DFT results

Calculations on ordered InP₀.₅As₀.₅ (#216) (-0.8% biaxial strain in the (001) plane) with GGA-PBEsol yield a ρ of 5.270 g/cc, a mean distance to the closest neighbouring atom of 2.564 angstrom, a shortest As–X distance (X in the first shell) of 2.590 angstrom, a maximum first-shell bond length around arsenic of 2.611 angstrom and an out-of-plane strain ε_⊥ for the (001) orientation of 0.889 %. Experiment gives SnBi2Te4 (trigonal, R-3m) a density of 7.49 g/cm³ (calculated from lattice parameters). With GGA-PBEsol, we obtain for SnBi₂Te₄ (#119) a ρ of 7.302 g/cc, a mean distance to the closest neighbouring atom of 3.090 angstrom, an a-axis lattice constant of 6.214 angstrom, a c of 12.33 angstrom and a mean bond length between the Sn site and its 6 nearest neighbours of 3.096 angstrom. With GGA-PBE, we obtain for LiCuB₂C₂ (#164) a ρ of 4.055 g/cc, a mean distance to the closest neighbouring atom of 1.857 angstrom, an a-axis lattice constant of 2.753 angstrom, a c of 7.245 angstrom and a mean bond length between the Cu site and its 18 nearest neighbours of 2.562 angstrom. Calculations on Pd₂AlSi₂ (#164) with GGA-PBEsol yield a ρ of 6.409 g/cc, a mean distance to the closest neighbouring atom of 2.442 angstrom, an a-axis lattice constant of 4.167 angstrom, a c of 5.101 angstrom and a mean bond length between the Pd site and its 11 nearest neighbours of 2.705 angstrom. With DFT-LDA, we obtain for GeSc₂Te₄ (#119) a ρ of 5.853 g/cc, a mean distance to the closest neighbouring atom of 2.861 angstrom, an a-axis lattice constant of 5.776 angstrom, a c of 11.44 angstrom and a mean bond length between the Sc site and its 6 nearest neighbours of 2.878 angstrom. With r²SCAN, we obtain for antiperovskite Y₃InC (-2.4% biaxial strain in the (110) plane) a ρ of 5.703 g/cc, a mean distance to the closest neighbouring atom of 2.616 angstrom, a shortest In–X distance (X in the first shell) of 3.395 angstrom, a maximum first-shell bond length around indium of 3.516 angstrom and an out-of-plane strain ε_⊥ for the (110) orientation of 1.079 %. With GGA-PBEsol, we obtain for BeZnTe₂ (#115) a ρ of 5.503 g/cc, a mean distance to the closest neighbouring atom of 2.494 angstrom, an a-axis lattice constant of 4.116 angstrom, a c of 5.870 angstrom and a mean bond length between the Be site and its 4 nearest neighbours of 2.459 angstrom. With GGA-PBE, we obtain for AuBiSn₂O₆ (#25) a ρ of 8.518 g/cc, a mean distance to the closest neighbouring atom of 2.099 angstrom, an a-axis lattice constant of 4.102 angstrom, a unit-cell parameter b of 8.687 angstrom, a c of 4.045 angstrom and a mean bond length between the Bi site and its 2 nearest neighbours of 2.288 angstrom. Calculations on LuNbO4 (Cmmm) with GGA-PBE yield a ρ of 7.040 g/cc, a mean distance to the closest neighbouring atom of 2.024 angstrom, an a-axis lattice constant of 6.884 angstrom, a unit-cell parameter b of 7.084 angstrom, a c of 3.210 angstrom and a mean bond length between the Lu site and its 6 nearest neighbours of 2.216 angstrom. With GGA-PBEsol, we obtain for Sn₂NF₄I (#47) a ρ of 4.154 g/cc, a mean distance to the closest neighbouring atom of 2.197 angstrom, an a-axis lattice constant of 4.036 angstrom, a unit-cell parameter b of 5.311 angstrom, a c of 8.472 angstrom and a mean bond length between the I site and its 2 nearest neighbours of 2.656 angstrom. Calculations on HfSi₃O₈ (#5) (at 9 GPa) with GGA-PBEsol yield a ρ of 5.716 g/cc, a mean distance to the closest neighbouring atom of 1.662 angstrom and a mean bond length between the Hf site and its 4 nearest neighbours of 2.070 angstrom. With GGA-PBEsol, we obtain for BaCaSn2O6 (P4/mmm) a ρ of 6.274 g/cc, a mean distance to the closest neighbouring atom of 2.192 angstrom, an a-axis lattice constant of 4.075 angstrom, a c of 8.141 angstrom and a mean bond length between the Ca site and its 12 nearest neighbours of 2.838 angstrom. In experiments on SiC (F-43m), the density is 3.21 g/cm³ (β (3C), 293 K) and a = 4.36 Å (3C, 298 K). With GGA-PBE, we obtain for 3C-SiC (F-43m) a ρ of 3.174 g/cc, a mean distance to the closest neighbouring atom of 1.896 angstrom, an a-axis lattice constant of 4.378 angstrom and a shortest Si nearest-neighbor distance of 1.896 angstrom. With GGA-PBE, we obtain for SbScS₂Te (#44) a ρ of 3.690 g/cc, a mean distance to the closest neighbouring atom of 2.648 angstrom, an a-axis lattice constant of 8.474 angstrom, a unit-cell parameter b of 9.628 angstrom, a c of 7.909 angstrom and a mean bond length between the Sc site and its 4 nearest neighbours of 2.633 angstrom. Calculations on SnZr₂Te₆ (#164) with rev-vdW-DF2 yield a ρ of 6.392 g/cc, a mean distance to the closest neighbouring atom of 2.927 angstrom, an a-axis lattice constant of 4.003 angstrom, a c of 19.97 angstrom and a mean bond length between the Zr site and its 6 nearest neighbours of 2.916 angstrom. With GGA-PBE, we obtain for Ti₂TaCo₃Ge₃ (#38) a ρ of 8.918 g/cc, a mean distance to the closest neighbouring atom of 2.465 angstrom, an a-axis lattice constant of 3.727 angstrom, a unit-cell parameter b of 10.77 angstrom, a c of 6.229 angstrom and an average first-shell bond length around the Co site of 2.647 angstrom. With GGA-PBEsol, we obtain for IrMnS₄ (#14) a ρ of 7.539 g/cc, a mean distance to the closest neighbouring atom of 2.233 angstrom, an a-axis lattice constant of 5.491 angstrom, a unit-cell parameter b of 5.486 angstrom, a c of 5.489 angstrom and a β (conventional cell) of 90.36 °. Experiment gives MgY (Pm-3m) a = 3.79 Å (CsCl type, 298 K). With GGA-PBE, we obtain for B2 MgY (Pm-3m) a ρ of 3.420 g/cc, a mean distance to the closest neighbouring atom of 3.293 angstrom, an a-axis lattice constant of 3.802 angstrom and a mean bond length between the Y site and its 8 nearest neighbours of 3.293 angstrom. When GaSb (F-43m) is measured, the density is 5.619 g/cm³ (single crystal, 293 K). Calculations on gallium antimonide (#123) with r²SCAN yield a ρ of 6.284 g/cc, a mean distance to the closest neighbouring atom of 2.696 angstrom, an a-axis lattice constant of 2.981 angstrom, a c of 11.38 angstrom and a mean bond length between the Ga site and its 6 nearest neighbours of 2.886 angstrom. Calculations on Pt₂ZrGeN₄ (#8) with GGA-PBEsol yield a ρ of 9.418 g/cc, a mean distance to the closest neighbouring atom of 1.918 angstrom, an a-axis lattice constant of 8.581 angstrom, a unit-cell parameter b of 5.954 angstrom, a c of 5.341 angstrom and a β (conventional cell) of 128.0 °. In the lab, SrSe (Fm-3m) shows a density of 4.54 g/cm³ and a = 6.237 Å. With GGA-PBEsol, we obtain for rock-salt strontium selenide (#225) a ρ of 4.630 g/cc, a mean distance to the closest neighbouring atom of 3.103 angstrom, an a-axis lattice constant of 6.206 angstrom and a mean bond length between the Sr site and its 6 nearest neighbours of 3.103 angstrom. Calculations on WSeTe (Pnma) with rev-vdW-DF2 yield a ρ of 9.243 g/cc, a mean distance to the closest neighbouring atom of 2.608 angstrom, an a-axis lattice constant of 13.94 angstrom, a unit-cell parameter b of 3.416 angstrom and a c of 5.893 angstrom. With GGA-PBEsol, we obtain for ordered Ge₀.₅Si₀.₅O₂ (#3) a ρ of 3.455 g/cc, a mean distance to the closest neighbouring atom of 1.661 angstrom, an a-axis lattice constant of 5.548 angstrom, a unit-cell parameter b of 4.966 angstrom, a c of 8.619 angstrom and a β (conventional cell) of 90.07 °. Measurements on Mo (Im-3m) find a density of 10.22 g/cm³ (bcc, 293 K) and a = 3.147 Å (bcc, 293 K). Calculations on molybdenum (#229) with r²SCAN yield a ρ of 10.20 g/cc, a mean distance to the closest neighbouring atom of 2.728 angstrom, an a-axis lattice constant of 3.150 angstrom and a mean bond length between the Mo site and its 8 nearest neighbours of 2.728 angstrom.